Computed values

formula	system	method	result
gas-phase adduct of InF3 with HI preceding protonolysis to InF2I and HF	singlet spin state	ωB97X-D3(BJ)	scissile In–F bond distance 1.95 Å; Mayer bond order (MBO) of the In–F bond cleaved during the reaction 0.81; scissile H–I bond distance 1.61 Å; Mayer bond order (MBO) of the H–I bond cleaved during the reaction 0.95; indium–iodine distance for the bond that the reaction forms 2.89 Å; bond order (Mayer) of the In–I bond formed on going from reactants to products 0.39
gaseous InF⁺	doublet, cation of: indium monofluoride	ωB97X-D3(BJ)	r(In-F) 1.906 Å